DFT results

Task: estimate the PET-OMAD-S (machine-learned potential) result for Ag2CdSnSSe3 [Amm2].
Answer: E_f -0.25 eV/atom

Q: What does r2SCAN give for Cs2KVCl6 [Fm-3m]?
A: The E_f is -2.04 eV/atom.

Q: What does PBEsol give for MgY3Rh3Zn2 [Amm2]?
A: The E_f is -0.66 eV/atom.

Q: What does BEEF-vdW give for Mn2AuCuN [P4/mmm]?
A: The E_f is -0.13 eV/atom.

Q: What does PBEsol give for MoTlF6 [Fm-3m]?
A: The E_f is -2.34 eV/atom.

Q: What does PBEsol give for Li2V2Se3S [P3m1]?
A: The E_f is -1.04 eV/atom.

Q: What does MACE-MPA-0 (machine-learned potential) give for Sc6Bi2P [P-62m]?
A: The E_f is -0.71 eV/atom.

Q: What does OFR2 give for Mo2Ru3 [I4/mmm] (remark: doubtful: it includes the strain energy of another functional's geometry)?
A: The E_f is 0.25 eV/atom.

Q: What does PBEsol give for MgZn2Se3 [P-3m1]?
A: The E_f is -0.68 eV/atom.

Task: estimate the MACE-MPA-0 (machine-learned potential) result for CuAl5 [P-3m1].
Answer: E_f -0.04 eV/atom

Task: estimate the HSE06 result for Ti3TaNb2GeSi2 [Ima2] (remark: doubtful: it includes the strain energy of another functional's geometry).
Answer: E_f -0.71 eV/atom

Task: estimate the HSE06 result for NiAs-type ZrTe [P63/mmc] (remark: doubtful: it includes the strain energy of another functional's geometry).
Answer: E_f -1.00 eV/atom

Task: estimate the rMS-RPBEl result for GePoTe [P21/m] (remark: doubtful: it includes the strain energy of another functional's geometry).
Answer: E_f 0.07 eV/atom

Task: estimate the r2SCAN result for Mg4RhPd2Ag [R-3m].
Answer: E_f -0.54 eV/atom

Q: What does HSE06 give for CsIF2 [R-3m]?
A: The E_f is -1.98 eV/atom.

Q: What does HSE06 give for Ta2V3W [R-3m]?
A: The E_f is -0.23 eV/atom.

Task: estimate the LDA result for TaSn2S6 [C2/m] (remark: doubtful: it includes the strain energy of another functional's geometry).
Answer: E_f -0.68 eV/atom

Q: What does PET-OMat-S (machine-learned potential) give for BiSbSe4 [C2/m] (remark: doubtful: it includes the strain energy of another functional's geometry)?
A: The E_f is -0.16 eV/atom.

Task: estimate the MACE-MPA-0 (machine-learned potential) result for Ca2Ni6GaC [R-3m].
Answer: E_f -0.25 eV/atom

Q: What does PBEsol give for PTlF6 [R-3]?
A: The E_f is -2.51 eV/atom.

Task: estimate the r2SCAN result for SrAu4As4 [I4/m].
Answer: E_f -0.32 eV/atom

Q: What does PET-OMAD-S (machine-learned potential) give for Bi5CN4 [I4/m]?
A: The E_f is 0.85 eV/atom.

Task: estimate the HSE06 result for Mg3Hg3S4Se2 [P3m1].
Answer: E_f -0.85 eV/atom

Q: What does mBEEF give for HfCo6Sn [P4/mmm] (remark: doubtful)?
A: The E_f is -0.14 eV/atom.

Task: estimate the r2SCAN result for CaCrF5 [Immm].
Answer: E_f -3.56 eV/atom

Q: What does r2SCAN give for SrN [C2/m]?
A: The E_f is -0.68 eV/atom.

Task: estimate the PET-OMAD-S (machine-learned potential) result for Bi3Sb2Se2 [C2/m].
Answer: E_f -0.11 eV/atom

Task: estimate the LDA result for Hf2TlC [P63/mmc] (remark: doubtful: it includes the strain energy of another functional's geometry).
Answer: E_f -0.74 eV/atom

Q: What does PBEsol give for HfZrC2 [P4/mmm]?
A: The E_f is -0.98 eV/atom.

Task: estimate the PBEsol result for FeCo4Pt [P6/mmm].
Answer: E_f 0.00 eV/atom

Task: estimate the r2SCAN result for Fe5Ni4Si3 [Imm2] (67% unlike-species pairs, Imm2 ordering) (remark: doubtful: it includes the strain energy of another functional's geometry).
Answer: E_f -0.31 eV/atom

Q: What does PBEsol give for Pb3Sn2O7 [R-3c]?
A: The E_f is -1.26 eV/atom.